First-principles data

We ran ωB97M-V//ωB97X-D3(BJ) on the AlF3···(CH3)2NNH2 reactant complex on the gas-phase protonolysis pathway to Al(CH3N(CH3)NH)F2 + HF (multiplicity = 1) (remark: not checked against measurements) and found that its enthalpy change from the free reactants at 298 K is -185.7 kJ mol⁻¹. When the pre-reactive complex in the gas-phase reaction of MoCl$_5$ with Si(OCH$_3$)(OSiH$_3$)$_3$ to give Mo(CH$_3$O)Cl$_4$ and SiCl(OSiH$_3$)$_3$ (doublet; second reactant: a molecular model of a methoxy group; surface modeled: silica) is calculated with PBE0-D3(BJ)//ωB97X-D3(BJ) (remark: not checked against measurements), the enthalpy change from the free reactants at 298 K is -61.6 kJ mol⁻¹. We ran r2SCAN-D4//ωB97X-D3(BJ) on the reactant complex of the gas-phase reaction Mo(MeCp)(CO)(NO) + Si(NH2)4 → MoH(NHSi(NH2)3)(MeCp)(CO)(NO) (singlet; second reactant: a molecular model of an amino group; surface modeled: silicon nitride) (remark: not checked against measurements) and found that its enthalpy change from the free reactants at 298 K is -155.3 kJ mol⁻¹. When the reactant complex of the gas-phase abstraction Zn(C2H5)2 + H → Zn(CH3CH)(C2H5) + H2 (doublet) is calculated with r2SCAN-D4//ωB97X-D3(BJ) (remark: not checked against measurements), the enthalpy change from the free reactants at 298 K is -89.2 kJ mol⁻¹. When the reactant complex for HF + cyclo[NHSiH$_2$NHSiH$_2$] → NH$_2$SiH$_2$NHSiH$_2$F in the gas phase (singlet; second reactant: a molecular model of a silazane ring of two Si; surface modeled: silicon nitride) is calculated with ωB97M-V//ωB97X-D3(BJ) (remark: not checked against measurements; a structure keeps a stray imaginary mode), the enthalpy change from the free reactants at 298 K is -31.5 kJ mol⁻¹. When the pre-reactive complex in the gas-phase reaction of MoO$_2$Br$_2$ with Si(OH)$_2$(OSiH$_3$)$_2$ to give MoO(OSi(OH)(OSiH$_3$)$_2$)(OH)Br$_2$ (singlet; second reactant: a molecular model of a geminal silanol; surface modeled: silica) is calculated with PBE0-D3(BJ)//ωB97X-D3(BJ) (remark: not checked against measurements), the enthalpy change from the free reactants at 298 K is -41.6 kJ mol⁻¹. When the reactant complex of the gas-phase insertion RhCl(CO)2 + SiCl2 → Rh(SiCl3)(CO)2 (singlet) is calculated with PW6B95-D3(BJ)//ωB97X-D3(BJ) (remark: not checked against measurements), the enthalpy change from the free reactants at 298 K is -143.1 kJ mol⁻¹. We ran PBE0-D3(BJ)//ωB97X-D3(BJ) (ωB97X-V for some structures) on the entrance-channel complex of the gas-phase WOF$_4$ + BH$_3$ → WH(BH$_2$O)F$_4$ addition (multiplicity = 1) (remark: not checked against measurements) and found that its enthalpy change from the free reactants at 298 K is -49.5 kJ mol⁻¹.